r2SCAN+rVV10 predicts that a single Co adatom on Au(100) has a dTS(ad–Au), shortest, lowest-barrier hop of 2.45 Å, a hTS of the easiest hop (zero at the clean surface's outermost atom) of 1.83 Å, a Bader charge at the transition state of the lowest-barrier hop of 0.47 e and an absolute value of the Hirshfeld-projected spin moment on the adatom, easiest-hop TS of 2.24 μ_B.